Simulation summary

Compound; Space group; Case; Method; O s-orbital character of the VBM in the freestanding monolayer [%]; O p-orbital character of the VBM in the freestanding monolayer [%]; Monolayer CBM Cl(s) fraction [%]; Cl p contribution to the monolayer conduction band minimum [%]; Monolayer CBM Lu(s) fraction [%]; Proportion of lutetium d states at the conduction-band edge of an isolated monolayer [%]
LuOCl; R-3m; orbitals: Cl Lu O; r²SCAN+D4; 0.0; 53; 0.0; 4; 0.0; 82